Simulation summary

## Ru [P63/mmc], cleavage through a sheet of interstitial F in the (0001) plane, 3.95 F per nm² or 1 per 4 primitive cells of the plane, neutral cell, cut between atomic planes 2.13 Å apart
r2SCAN+rVV10 on r2SCAN geometries results
remark: not checked against measurements
change in the rigid work of separation per F atom (from the pure crystal's): -3.85 eV
peak traction (in rigid separation, estimated at r2SCAN's peak opening): 28.9 GPa
relative change in the peak traction (from the pure crystal's, estimated at r2SCAN's peak opening): -31.3 %